Simulation summary

zirconium in silica of framework type OFF containing 2 germanium atoms / PBE-D3 / host–guest binding energy for CH3CN: 94.6 kJ mol⁻¹ / D_calc: 1.71 g/cm3 / maximum diameter of a sphere that can diffuse through: 5.9 Å